First-principles data

| crystal | system | functional | remark | length of the new Si-H bond in the product [Å] |
|---|---|---|---|---|
| H-terminated 4H-SiC(000-1) (one H per surface C atom) | etch step (*Si)CH3 → *SiH + CH2(g) (CH2 leaving; once the site has reacted with 2 H2), 0.98 nm² slab model | r2SCAN+rVV10 | may include the relief of strain in an etched pit; on the hexagonally stacked one of this polytype's two terraces | 1.50 |
| Si<sub>0.5</sub>Ge<sub>0.5</sub>(100)-(2×1) with one H per dimer atom | etch step H(g) → H (on its neighbour Si), with the surface's Ge-Si parted (the first reaction of H• near the Ge-Si dimer bond of (*Si)2(*SiH)GeH), near the site: one Si atom starts bonded to H at 1.49, Ge at 2.38, Ge at 2.39, Ge at 2.44 Å, 1.22 nm² cell | r2SCAN+rVV10 | one random arrangement of the alloy | 1.50 |
| Si(110) with a monolayer of H (one on each outermost Si atom) | etch step (*Si)SiF3 + HCl(g) → *SiH + SiClF3(g) (HCl breaking the last Si-Si back bond; once the site has reacted with 2 HF), 1.25 nm² slab model | r2SCAN+rVV10 | may include the relief of strain in an etched pit | 1.49 |